{"compound": "a 5-layer stack of MoSe2 in AbA BcB AbA CaC AbA stacking", "system": "sites lettered from the bottom, anions in capitals", "method": "rev-vdW-DF2 with spin-orbit coupling", "remark": "not checked against measurements", "valence band maximum relative to the vacuum above (at Γ) [eV]": -5.192, "share of the valence band maximum on layer 1 from the bottom [%]": 11, "share of the valence band maximum on layer 2 from the bottom [%]": 45, "share of the valence band maximum on layer 3 from the bottom [%]": 33, "share of the valence band maximum on layer 4 from the bottom [%]": 9, "share of the valence band maximum on layer 5 from the bottom [%]": 1}
{"compound": "zinc-blende ZnS", "space_group": "F-43m", "system": "interstitial K", "method": "DD-RSH-CAM", "distance from the K atom to its nearest neighbour, Zn (charge +1) [Å]": 2.62, "distance from the K atom to its nearest neighbour, S (charge 0) [Å]": 2.65}